Computed values

Q: What does LDA give for orthorhombic Ag5NiSn2 [Pmm2] (uniaxially strained by +2% along [100])?
A: The lattice parameter a is 4.657 Å, the unit-cell edge length b is 5.683 Å, the lattice constant c is 5.051 Å, the density ρ is 10.38 g/cm^3, the mean nearest-neighbour (NN) spacing is 2.777 Å and the minimum first-shell coordination distance d_min of Ni is 2.723 Å.

Task: estimate the PBEsol result for trigonal ordered Mg0.5Zn0.5Te [P3m1] (-2.4% equibiaxial strain in (0001)).
Answer: lattice parameter a 4.290 Å, lattice constant c 22.26 Å, density ρ 4.843 g/cm^3, mean nearest-neighbour (NN) spacing 2.658 Å, minimum first-shell coordination distance d_min of Mg 2.716 Å and first-shell Mg bond distance (max.) 2.789 Å

Task: estimate the PBEsol result for monoclinic ordered Hf0.25Zr0.25Ti0.5GeSi [C2] (uniaxially strained by -2.4% along [100]).
Answer: lattice parameter a 8.628 Å, unit-cell edge length b 8.572 Å, lattice constant c 5.039 Å, density ρ 6.847 g/cm^3, mean nearest-neighbour (NN) spacing 2.586 Å and minimum first-shell coordination distance d_min of Hf 2.602 Å

Q: What does r²SCAN give for Ge6SeTe5 [Cm] (-1% biaxial strain in the (001) plane)?
A: The lattice parameter a is 7.661 Å, the unit-cell edge length b is 4.109 Å, the lattice constant c is 20.60 Å, the density ρ is 5.912 g/cm^3, the mean nearest-neighbour (NN) spacing is 2.757 Å and the minimum first-shell coordination distance d_min of Ge is 2.619 Å.